Computed values

PH3 on OCH3-functionalized α-cristobalite SiO2(101) (4.9 OCH3 per nm²), molecular adsorption, coverage 0.61 nm⁻² | r2SCAN+rVV10 | adsorption-induced deformation energy of the surface 0.06 eV | adsorbate preparation energy 0.00 eV | interaction energy between the deformed adsorbate and the deformed surface -0.26 eV | nonlocal dispersion contribution to the adsorption energy -0.17 eV | change in vibrational zero-point energy (ZPE) due to adsorption 0.05 eV | top harmonic vibrational wavenumber of the adsorbate 2415 cm⁻¹
Au transport along the coincidence interface of Rh(111) with SiO2(0001) (α-quartz, O-terminated), lattices matched 13:4 by surface cells, in-plane rotation 13.9°, SiO2 lattice strained to fit by -1.5% and -1.5% | r²SCAN (remark: this method missed its lab check; an idealized interface) | diffusion activation energy along [-101], including any defect formation 2.82 eV | diffusion activation energy along [1-21], including any defect formation 2.82 eV | change in diffusion activation energy from bulk to boundary (direction of lowest activation energy) -0.62 eV | Qgb − Qv + E_seg (minimum over directions, E_seg < 0 for segregation) -1.48 eV